anatase titania in I41/amd, -0.8% biaxial strain parallel to (100) / CHGNet 0.3.0 (machine-learned potential) / E_strained − E_unstrained 0.992 meV per atom / mean biaxial stress (tension positive) -1.700 GPa